Simulation summary

CdCa₄O₅ (C2/m, No. 12) was studied in SevenNet-l3i5 (machine-learned potential), where its elastic Debye temperature equals 522.9 K. Within PBEsol, LaTaN2O (Pbcm) is found to have an elastic Debye temperature of 463.4 K. Within r2SCAN, ordered Ba₀.₇₅Sr₀.₂₅PtTe (C2/m, No. 12) is found to have an elastic Debye temperature of 192.5 K. Within PBEsol, TlHgInBr3Cl3 (P1) is found to have an elastic Debye temperature of 101.7 K. B₅P₂AsSb₂ (C2, No. 5) was studied in PET-MAD-S 1.6 (machine-learned potential), where its elastic Debye temperature equals 651.4 K. AgZnPS₄ (I-4, No. 82) was studied in WC, where its elastic Debye temperature equals 240.3 K. Pt₅Cu₂Ga (Pbam, No. 55) was studied in PBEsol, where its elastic Debye temperature equals 278.9 K. YbHg2 (P6/mmm) was studied in PBEsol, where its elastic Debye temperature equals 157.3 K. Within r2SCAN, NiNbO₄ (I4₁md, No. 109) is found to have an elastic Debye temperature of 602.8 K. La₆As₂S (C2/m, No. 12) was studied in SevenNet-l3i5 (machine-learned potential) (remark: doubtful: it relaxed to a cell whose proportions differ from the given one's by over 8%), where its elastic Debye temperature equals 161.2 K. Sc2AsSe (R-3m) was studied in PBEsol, where its elastic Debye temperature equals 407.2 K. InGa4Sb5 (Imm2) was studied in SevenNet-l3i5 (machine-learned potential), where its elastic Debye temperature equals 183.3 K. CaPb₂SnTe₂S₂ (P2/m, No. 10) was studied in MACE-MPA-0 (machine-learned potential), where its elastic Debye temperature equals 200.0 K. Hf₂ZrCoCu₂Al₃ (Amm2, No. 38) was studied in PBEsol, where its elastic Debye temperature equals 389.9 K. Within PBEsol, Sr2Ag2Ge (C2/c) is found to have an elastic Debye temperature of 202.8 K. Within PBEsol, ordered Hg₀.₄Zn₀.₆Te (Cm, No. 8) is found to have an elastic Debye temperature of 181.2 K. Within MACE-MPA-0 (machine-learned potential), Sr₃Au₂Pb₄ (C2/m, No. 12) is found to have an elastic Debye temperature of 120.1 K. Within PET-OMat-S (machine-learned potential), CoPd2PtSe6 (R-3) is found to have an elastic Debye temperature of 211.0 K. TiAuAl (P-6m2) was studied in PBEsol, where its elastic Debye temperature equals 352.2 K. Within PBEsol, Y₃Pt₂Ni (P2₁/m, No. 11) is found to have an elastic Debye temperature of 221.5 K. In₅NP₃As (Cm, No. 8) was studied in PET-OMAD-S+D3(BJ) (machine-learned potential), where its elastic Debye temperature equals 279.4 K. Within PBEsol, Tl4SSe (P-1) is found to have an elastic Debye temperature of 113.3 K. Within PET-OMat-S (machine-learned potential), Au4Ag2Cd2Sn (C2/m) is found to have an elastic Debye temperature of 151.1 K. Cs2TeO2F4 (C2/m) was studied in PBEsol, where its elastic Debye temperature equals 167.4 K.